Simulation summary

At the r2SCAN+rVV10 level, BN [P6_3/mmc, No. 194] (layered hexagonal, tensile strain along [2-1-10], remaining stress components relaxed to zero) shows an E_strain at tensile strain ε = 15% of 415.9 meV atom⁻¹, an E_strain at tensile strain ε = 17.5% of 539.0 meV atom⁻¹, an E_strain at tensile strain ε = 18.8% of 603.8 meV atom⁻¹, an E_strain at tensile strain ε = 20% of 669.9 meV atom⁻¹ and an E_strain at tensile strain ε = 22.5% of 806.2 meV atom⁻¹.
According to r²SCAN, an ordered alloy with Bi on 1 of 8 P sites in InP [F-43m] (neutral In8P7Bi cell of symmetry F-43m, in tension along [111], other stresses relaxed) has an E_strain at tensile strain ε = 1% of 0.8 meV atom⁻¹, an E_strain at tensile strain ε = 2.5% of 5.2 meV atom⁻¹, an E_strain at tensile strain ε = 5% of 20.5 meV atom⁻¹, an E_strain at tensile strain ε = 7.5% of 45.0 meV atom⁻¹, an E_strain at tensile strain ε = 10% of 77.4 meV atom⁻¹ and an E_strain at tensile strain ε = 12.5% of 116.0 meV atom⁻¹.
According to r²SCAN, ZrB2 [P6/mmm] (AlB2-type structure, in tension along [2-1-10], other stresses relaxed) (remark: past the first instability in r2SCAN) has an E_strain at tensile strain ε = 27.5% of 724.2 meV atom⁻¹, an E_strain at tensile strain ε = 30% of 813.6 meV atom⁻¹ and an E_strain at tensile strain ε = 32.5% of 901.2 meV atom⁻¹.
According to r²SCAN, SiO2 [P4_2/mnm, No. 136] (rutile-type, tension parallel to [110] (other stress components fully relaxed)) has an E_strain at tensile strain ε = 1% of 1.4 meV atom⁻¹ and an E_strain at tensile strain ε = 2.5% of 8.2 meV atom⁻¹.